Computed values

r2SCAN molecular dynamics run on Sb2Te3 (antimony(III) telluride), recoil event initiated on the antimony sublattice, tetradymite structure, bonded to 6 Te, 140-atom cell at 0 K, at r2SCAN+rVV10's lattice, kicked along [-0.49 -0.51 1 -0.26], 24° from pointing at a bonded neighbour, on a line that passes 1.3 Å from the Te atom 2.9 Å ahead, one trajectory after a recoil of 13.1 eV (remark: there may be one vacancy fewer) finished: final number of antimony vacancies (V_Sb) = 2, final number of tellurium vacancies (V_Te) = 0.00